Calculated properties

compound & space group & case & method & result \\
\hline
CH3Cl3Sn & Pnma & - & HSE06+D3(BJ) & electron effective mass 0.70 m_e \\
Pd3Pt3Al8 & P2/m & - & PET-OMat-S (machine-learned potential) & volume 16.6 Å³/atom \\
AuGe4 & Ccce & +2.4% biaxial (010) strain at constant perpendicular cell length & HSE & calculated band gap 0.00 eV \\
TiPt9Cu2 & I4/mmm & I4/mmm atomic arrangement with 67% mixed pairs & GGA-PBEsol & density of states within about 0.4 eV of the Fermi level 0.908 states/eV per atom; energy relative to the P4/mmm order 12.48 meV/atom \\